Crystal  Case  Method  HOMO energy [eV]  LUMO energy (may be a diffuse state) [eV]  Continuum solvation energy [kJ/mol]  Dipole moment (about the center of mass) [D]
aqueous-phase [Bi(CH$_{3}$N$_{5}$)$_{2}$(OH)$_{2}$(H$_{2}$O)]+  roughly square pyramidal, singlet, ligand bound by 2 ring N, protonated at ring N ×2; ligand, in any protonation state: 5-aminotetrazolate  ωB97M-V/SMD//B3LYP-D4 with no outer waters  -9.496  0.632  -318.1  5.63
aqueous-phase [TiF(OH)(H$_{2}$O)$_{4}$]+  octahedral, one unpaired electron  ωB97M-V/SMD//B3LYP-D4 with no outer waters  -8.423  0.434  -330.4  5.19